Computed values

| Crystal | Symmetry | Functional | Remark | Mixing enthalpy with respect to P21/m SrYAuSe3 and P21/m SrYAuS3 [meV/atom] |
|---|---|---|---|---|
| Au2Y2Sr2Se3S3 | Pm | PET-OMAD-S (machine-learned potential) | doubtful: the cell and its end members may not have kept one structure | 32.05 |